Computed values

| formula | symmetry | system | theory | remark | result | expt. |
|---|---|---|---|---|---|---|
| Mo2 S2 Se1 Te1 | R3m, rhombohedral | neutral Te-on-Se antisite defect (Te_Se), 24-atom cell, chemical potentials of the pure elements | LDA | doubtful: it includes the strain energy of another functional's geometry | formation energy 0.64 eV | - |
| Hg1 Se6 Sn5(010) surface | C2/m, monoclinic | d_slab = 12.5 Å | HSE06 | doubtful | calculated bandgap energy 0.81 eV | - |
| Ag2 Ge1 Hg1 S1 Se3(010) surface | Cm, monoclinic | d_slab = 16.6 Å | HISS | - | calculated bandgap energy 1.75 eV | - |
| Al1 Ga1 Ni1 O4 | Imma, orthorhombic | neutral Ga-on-Ni antisite defect (Ga_Ni), cell size N_atoms = 28 | PBEsol | not the ground state; doubtful: the moment doesn't fit the electron count, so bands are partly filled on this k-mesh | calculated width of the largest electronic gap close to EF 0.395 eV; calculated gap between the highest occupied and lowest unoccupied levels 0.000 eV | - |
| Nb3 Ni1 | Pm-3n, cubic | - | PBEsol | - | highest Gamma-point phonon wavenumber of the calculated cell 276.1 cm⁻¹; isotropic Poisson ratio (VRH) 0.312; speed of sound (longitudinal, polycrystalline) 5.940 km s⁻¹; transverse elastic wave velocity in the polycrystal 3.103 km s⁻¹; ΘD (elastic) 410.8 K | - |
| Co1 Ga4 Ir3 Y2 | P-4m2, tetragonal | - | HISS | - | electronic density of states near the Fermi level (within about 0.4 eV) 0.338 states/eV per atom | - |
| VCrIr6 | P-6m2 | neutral Ir vacancy (site 1 of 2), 24-atom cell | HSE06 | - | electronic density of states near the Fermi level (within about 0.4 eV) 0.446 states/eV per atom | - |
| alpha-TeO2 | - | Ca atom occupying a Te lattice site (Ca_Te), 1 of 8 replaced | HSE06 | - | calculated width of the largest electronic gap close to EF 2.953 eV; calculated gap between the highest occupied and lowest unoccupied levels 2.953 eV | undoped TeO2 (P41212): optical gap = 3.5 eV |